Calculated properties

compound	space group	theory	result
Pd3GeAs	Pmc21, orthorhombic	DFT (r2SCAN)	computed energy band gap 0.00 eV
LiTlUTe3	Cmcm, orthorhombic	r2SCAN+rVV10	total magnetic moment per atom 0.00 μB/atom
Sc2CoGe2	C2/m	DFT (r2SCAN)	elastic stiffness constant C11 200 GPa; elastic stiffness constant C12 77.4 GPa; elastic stiffness constant C13 55.6 GPa; elastic stiffness constant C22 202 GPa; elastic stiffness constant C23 61.1 GPa; elastic stiffness constant C33 213 GPa
MnAl2AsO8	Cmmm, orthorhombic	r2SCAN+U	shear modulus of elasticity 145 GPa; modulus of elasticity 359 GPa; Poisson's ratio 0.24; calculated density 4.76 g/cm3; bulk modulus 225 GPa; universal anisotropy index (5G_V/GR + KV/KR − 6) 0.82
Mg2In6Ga	C2/m	DFT (r2SCAN)	width of the photon-energy range with hyperbolic dispersion 0.00 eV; mean imaginary dielectric constant ε₂ due to interband transitions at wavelengths of 800 to 2500 nm 78
Na4Ag3BaF12	Im-3, cubic	DFT (r2SCAN)	m*_DOS (electrons) 38 m0; effective density of states for electrons at T = 300 K 5.9e+21 cm^-3; separation between the lowest conduction band and the next one of the same spin 0.00 eV; absolute energy difference between the majority- and minority-spin conduction band edges 3.14 eV; hole DOS mass mdh 44 m0; NV (300 K) 7.4e+21 cm^-3
BiSbCl6	P1, triclinic	r2SCAN+rVV10	hole effective mass mh* at 15° from [100] 1.0 m0; hole mass 14° off [01−1] 1.6 m0; effective hole mass at 19 degrees from the direction perpendicular to the a–c plane 5.3 m0
Cu3Au8Zn2	Cmmm	DFT (r2SCAN)	ρλ along the worst axis 14.2 ×10⁻¹⁶ Ω m²